TaPd6Cu5 (Cmmm) | DFT (r2SCAN) | small-sphere absorption in water over the 400–700 nm range 12 μm²/μm³ | small-sphere absorption in water over the 700–1350 nm range 3.5 μm²/μm³